Simulation summary

r²SCAN+rVV10//rev-vdW-DF2 predicts that MoF₆* + B* -> MoF₅* + BF* on Mo (110) (remark: the same calculation in rev-vdW-DF2 missed its lab check; an adsorbed state has a lower form, perhaps behind a barrier; further bonds break past the saddle) has an activation barrier from the separately adsorbed reactants of 1.13 eV. r²SCAN+rVV10//rev-vdW-DF2 predicts that *Al(CH₃)₃ + *ScCl₃ → *Al(CH₃)₃Cl + *ScCl₂ on the mixed Al/Sc-terminated Al₃Sc(111) surface (remark: the same calculation in rev-vdW-DF2 missed its lab check; only an estimate, as no saddle converged; the top lies below the separated reactants or products) has an activation barrier from the separately adsorbed reactants of 1.06 eV. rev-vdW-DF2 predicts that the reaction Rh(acac)3* + H* → Rh(acac)2* + Hacac* on Al/Rh-terminated RhAl(110) (Hacac: acetylacetone (enol), acac: acetylacetonate) (remark: this method missed its lab check; a lower path, on which other bonds change too, may exist; only an estimate, as no saddle converged) has an activation barrier from the separately adsorbed reactants of 0.87 eV. rev-vdW-DF2 predicts that the reaction Co(iPr-amd)2* + O* → Co(CH3CH(CH2)NC(CH3)NCH(CH3)CH3)(iPr-amd)* + OH* on Co(0001) (iPr-amd: N,N'-diisopropylacetamidinate) (remark: this method missed its lab check; the barrier may be far too high, as the path may not begin at the reactant's lowest pose) has an activation barrier from the separately adsorbed reactants of 1.77 eV. RPBE//rev-vdW-DF2 predicts that the reaction HCl* + O* → OH* + Cl* on Cu(111) has an activation barrier from the separately adsorbed reactants of 0.12 eV. r²SCAN+rVV10//rev-vdW-DF2 predicts that the reaction H2O* + Cl* → HCl* + OH* on Si-terminated NbSi2(10-12) (remark: the same calculation in rev-vdW-DF2 missed its lab check) has an activation barrier from the separately adsorbed reactants of 0.65 eV. r²SCAN+rVV10//rev-vdW-DF2 predicts that the reaction Me-amd* + H2O2* → HMe-amd* + OOH* on Ni(111) (HMe-amd: N,N'-dimethylacetamidine, Me-amd: N,N'-dimethylacetamidinate) (remark: the same calculation in rev-vdW-DF2 missed its lab check; a reactant or product has no intact minimum) has an activation barrier from the separately adsorbed reactants of 0.15 eV. optB88-vdW//rev-vdW-DF2 predicts that the reaction Ru(EtCp)2* + O* → Ru(cyclo[C(CH2CH2)CHCHCHCH])(EtCp)* + OH* on Ru(10-11) (remark: the same calculation in rev-vdW-DF2 missed its lab check) has an activation barrier from the separately adsorbed reactants of 1.64 eV. RPBE//rev-vdW-DF2 predicts that the reaction CH3CH2C(O)CHCHC* + O* → CH3CHC(O)CHCHC* + OH* on Rh(211) has an activation barrier from the separately adsorbed reactants of 0.96 eV. RPBE//rev-vdW-DF2 gives the reaction Ir(EtCp)(chd)* + O* → Ir(cyclo[C(CHCH3)CHCHCHCH])(chd)* + OH* on Ir(211) (chd: 1,3-cyclohexadiene) an activation barrier from the separately adsorbed reactants of 2.03 eV. optB88-vdW//rev-vdW-DF2 predicts that the reaction MoO(NH)Cl4* + H* → MoO(NH)Cl3* + HCl* on Mo/N-terminated β-Mo2N(001) (remark: the same calculation in rev-vdW-DF2 missed its lab check; a much lower path may exist; only an estimate, as no saddle converged; further bonds break past the saddle) has an activation barrier from the separately adsorbed reactants of 2.44 eV. rev-vdW-DF2 gives the reaction TaH* + H* → Ta* + H2* on Si-terminated TaSi2(10-12) (remark: this method missed its lab check; the surface itself rearranges) an activation barrier from the separately adsorbed reactants of 1.15 eV. optB88-vdW//rev-vdW-DF2 predicts that the reaction 2 NH* → NH2* + N* on N-terminated ε-TaN(10-11) (remark: the same calculation in rev-vdW-DF2 missed its lab check; a much lower path may exist) has an activation barrier from the separately adsorbed reactants of 2.13 eV. rev-vdW-DF2 predicts that the reaction H2O* + O* → 2 OH* on Si-terminated tetragonal MoSi2(112) precovered with 14.5 O per nm² (A = 1.24 nm²) (remark: this method missed its lab check on clean surfaces' barriers; the surface itself rearranges; the layer has a lower arrangement that the search missed; the layer rearranges into a lower form than its reference; may include a further rebuilding of the surface) has an activation barrier from the separately adsorbed reactants of 0.22 eV. optB88-vdW//rev-vdW-DF2 predicts that the reaction Ti(N(CH3)2)2Cl2* + Al* → Ti(N(CH3)2)2Cl* + AlCl* on Al-terminated Al3Ti(110) (remark: the same calculation in rev-vdW-DF2 missed its lab check; a lower path, on which other bonds change too, may exist) has an activation barrier from the separately adsorbed reactants of 0.98 eV. optB88-vdW//rev-vdW-DF2 gives the surface reaction Al(N(CH₃)₂)(ads) + H(ads) → Al(ads) + HN(CH₃)₂(ads) on CoAl(110) with Al/Co termination (remark: the same calculation in rev-vdW-DF2 missed its lab check; the saddle is only one stage's, and another may be higher; DFT didn't follow the whole path) an activation barrier from the separately adsorbed reactants of 1.54 eV. r²SCAN+rVV10//rev-vdW-DF2 predicts that AlH(CH₃)₂(ads) + TiCl₄(ads) → AlH(CH₃)₂Cl(ads) + TiCl₃(ads) on Al-terminated γ-TiAl(110) (remark: the same calculation in rev-vdW-DF2 missed its lab check; the slab's lower magnetic state isn't used) has an activation barrier from the separately adsorbed reactants of 1.13 eV. optB88-vdW//rev-vdW-DF2 predicts that the reaction Ti(N(CH3)2)CpN* + H* → TiCpN* + HN(CH3)2* on N/Ti-terminated TiN(100) (remark: the same calculation in rev-vdW-DF2 missed its lab check; the saddle is only one stage's, and another may be higher; DFT didn't follow the whole path) has an activation barrier from the separately adsorbed reactants of 1.47 eV. optB88-vdW//rev-vdW-DF2 predicts that C₂H₂* + O* -> CHC* + OH* on W (110) (remark: the same calculation in rev-vdW-DF2 missed its lab check) has an activation barrier from the separately adsorbed reactants of 1.97 eV. rev-vdW-DF2 predicts that the reaction of adsorbed NH₂ with adsorbed O to form adsorbed NH and adsorbed OH on the Si-terminated (111) facet of NiSi₂ (remark: this method missed its lab check) has an activation barrier from the separately adsorbed reactants of 0.24 eV. r²SCAN+rVV10//rev-vdW-DF2 gives the reaction between adsorbed Al(N(CH₃)₂)3 and adsorbed TaI₅ yielding Al(N(CH₃)₂)3I and TaI₄ adsorbates on aluminum-terminated Al₃Ta(110) (remark: the same calculation in rev-vdW-DF2 missed its lab check) an activation barrier from the separately adsorbed reactants of 1.22 eV. r²SCAN+rVV10//rev-vdW-DF2 gives the reaction of adsorbed NH₃ with adsorbed Cl to form adsorbed NH₂ and adsorbed HCl on the Si-terminated (111) facet of CoSi₂ (remark: the same calculation in rev-vdW-DF2 missed its lab check; a lower minimum lies just before the saddle) an activation barrier from the separately adsorbed reactants of 1.28 eV.